{"compound": "h-boron nitride", "space_group": "P6_3/mmc", "system": "defect pair of substitutional Al on the B site and a B-on-N antisite", "method": "hybrid DFT (HSE06)", "pairing energy (isolated defects minus complex) for Fermi energy at mid-gap [eV]": 0.71, "pairing energy (isolated defects minus complex) for neutral defects [eV]": 0.71}
{"compound": "ordered Hf0.5Zr0.5O2", "space_group": "Pc", "system": "defect pair of substitutional Al on the Zr site and substitutional Ta on the Hf site, long-range-ordered alloy", "method": "DFT (r2SCAN)", "remark": "some electrons of Al_Zr–Ta_Hf(-4) may be the host's own; some electrons of Ta_Hf(-3) may be the host's own", "pairing energy (isolated defects minus complex) for (Al_{Zr}–Ta_{Hf})⁴⁻ from Al_{Zr}⁻ + Ta_{Hf}³⁻ [eV]": -0.16}
{"compound": "diamond cubic silicon", "system": "defect pair of N at a substitutional site and an interstitial Ni atom", "method": "hybrid DFT (HSE06)", "remark": "the host may rearrange around N_Si–Ni_i(0)", "pairing energy (isolated defects minus complex) for (N_{Si}–Ni_{i})⁰ from N_{Si}⁰ + Ni_{i}⁰ [eV]": 0.45}
{"compound": "monoclinic HfO2", "space_group": "P21/c", "system": "Al on Hf's site next to Al on Hf's site", "method": "hybrid DFT (HSE06)", "remark": "the host may rearrange around Al_Hf–Al_Hf(+2); a lower state of Al_Hf–Al_Hf(+2) may be missing; the host may rearrange around Al_Hf(+1)", "pairing energy (isolated defects minus complex) for Fermi level at the host's own trapped hole's level [eV]": 2.14}
{"compound": "bixbyite yttrium oxide", "system": "defect pair of substitutional Ca on the Y site and an Y vacancy defect", "method": "DFT (r2SCAN)", "remark": "Ca_Y–v_Y(-4) may not be converged", "pairing energy (isolated defects minus complex) for (Ca_{Y}–Vac_{Y})⁴⁻ from Ca_{Y}⁻ + Vac_{Y}³⁻ [eV]": -0.93}
{"compound": "m-zirconia", "system": "defect pair of substitutional C on the O site and an interstitial F atom", "method": "hybrid DFT (HSE06)", "remark": "C_O–F_i(+4) can rearrange into a lower defect; C_O–F_i can rearrange into a lower defect; F_i can rearrange into a lower defect", "pairing energy (isolated defects minus complex) for (C_{O}–F_{i})⁴⁺ from C_{O}⁵⁺ + F_{i}⁻ [eV]": 2.47}
{"compound": "Cu2O (cuprous oxide)", "space_group": "Pn-3m", "system": "defect pair of substitutional Zn on the Cu site and an O vacancy defect", "method": "hybrid DFT (HSE06)", "pairing energy (isolated defects minus complex) for Fermi energy at the valence band edge [eV]": 0.24, "pairing energy (isolated defects minus complex) for Fermi energy at mid-gap [eV]": 0.24, "pairing energy (isolated defects minus complex) for Fermi energy at the conduction band edge [eV]": 0.33, "pairing energy (isolated defects minus complex) for neutral defects [eV]": 0.22}
{"compound": "HfSiO4", "space_group": "I41/amd", "system": "N on O's site next to Y on Hf's site", "method": "PBE0", "remark": "N_O–Y_Hf(+4) may not be converged; the host may rearrange around N_O–Y_Hf(+4); N_O(+5) may not be converged; the host may rearrange around N_O(+5)", "pairing energy (isolated defects minus complex) for (N_{O}–Y_{Hf})⁴⁺ from N_{O}⁵⁺ + Y_{Hf}⁻ [eV]": 1.72}
{"compound": "wurtzite GaN", "space_group": "P63mc", "system": "Mn on Ga's site next to Sc on Ga's site", "method": "DFT (r2SCAN)", "pairing energy (isolated defects minus complex) for (Mn_{Ga}–Sc_{Ga})²⁺ from Mn_{Ga}²⁺ + Sc_{Ga}⁰ [eV]": 0.14, "pairing energy (isolated defects minus complex) for (Mn_{Ga}–Sc_{Ga})⁺ from Mn_{Ga}⁺ + Sc_{Ga}⁰ [eV]": 0.13, "pairing energy (isolated defects minus complex) for (Mn_{Ga}–Sc_{Ga})⁰ from Mn_{Ga}⁰ + Sc_{Ga}⁰ [eV]": 0.13, "pairing energy (isolated defects minus complex) for (Mn_{Ga}–Sc_{Ga})⁻ from Mn_{Ga}⁻ + Sc_{Ga}⁰ [eV]": 0.08}
{"compound": "wurtzite zinc oxide", "space_group": "P6_3mc", "system": "defect pair of substitutional Al on the Zn site and substitutional S on the O site", "method": "PBE0", "pairing energy (isolated defects minus complex) for (Al_{Zn}–S_{O})⁺ from Al_{Zn}⁺ + S_{O}⁰ [eV]": -0.50}
{"compound": "α-quartz silica", "system": "defect pair of substitutional N on the O site and an interstitial F atom", "method": "hybrid DFT (HSE06)", "remark": "N_O–F_i can rearrange into a lower defect; F_i can rearrange into a lower defect", "pairing energy (isolated defects minus complex) for Fermi energy at mid-gap [eV]": 0.71, "pairing energy (isolated defects minus complex) for Fermi energy at the conduction band edge [eV]": -1.10, "pairing energy (isolated defects minus complex) for neutral defects [eV]": 2.70}
{"compound": "alpha-alumina", "space_group": "R-3c", "system": "defect pair of substitutional C on the O site and an interstitial Cu atom", "method": "PBE0", "remark": "the host may rearrange around C_O–Cu_i(+3); a level of C_O–Cu_i may be missing", "pairing energy (isolated defects minus complex) for (C_{O}–Cu_{i})³⁺ from C_{O}²⁺ + Cu_{i}⁺ [eV]": 0.92}
{"compound": "zinc-blende ZnSe", "space_group": "F-43m", "system": "vacancy of Se next to a vacancy of Se", "method": "hybrid DFT (HSE06)", "pairing energy (isolated defects minus complex) for Fermi energy at the valence band edge [eV]": -1.48, "pairing energy (isolated defects minus complex) for Fermi energy at mid-gap [eV]": 0.06, "pairing energy (isolated defects minus complex) for Fermi energy at the conduction band edge [eV]": 0.45, "pairing energy (isolated defects minus complex) for neutral defects [eV]": 0.45}
{"compound": "wurtzite BeO", "space_group": "P63mc", "system": "B on Be's site next to Li on Be's site", "method": "hybrid DFT (HSE06)", "remark": "some electrons of B_Be–Li_Be(-4) may be the host's own; B_Be–Li_Be(-4) may not be converged", "pairing energy (isolated defects minus complex) for (B_{Be}–Li_{Be})⁴⁻ from B_{Be}³⁻ + Li_{Be}⁻ [eV]": -1.41}
{"compound": "beta-silicon nitride", "system": "defect pair of substitutional Al on the Si site and substitutional C on the N site", "method": "hybrid DFT (HSE06)", "pairing energy (isolated defects minus complex) for Fermi energy at the valence band edge [eV]": 0.01, "pairing energy (isolated defects minus complex) for Fermi energy at mid-gap [eV]": -1.28, "pairing energy (isolated defects minus complex) for Fermi energy at the conduction band edge [eV]": -1.37, "pairing energy (isolated defects minus complex) for neutral defects [eV]": 0.91}
{"compound": "rutile tin dioxide", "system": "defect pair of substitutional F on the O site and a Sn vacancy defect", "method": "hybrid DFT (HSE06)", "remark": "F_O–v_Sn(+2) can rearrange into a lower defect; the host may rearrange around F_O–v_Sn(+2); a lower state of F_O–v_Sn(+2) may be missing; F_O–v_Sn can rearrange into a lower defect; v_Sn(0) can rearrange into a lower defect; the host may rearrange around v_Sn(0); v_Sn can rearrange into a lower defect", "pairing energy (isolated defects minus complex) for (F_{O}–Vac_{Sn})²⁺ from F_{O}⁺ + Vac_{Sn}⁰ + h⁺ [eV]": 2.46}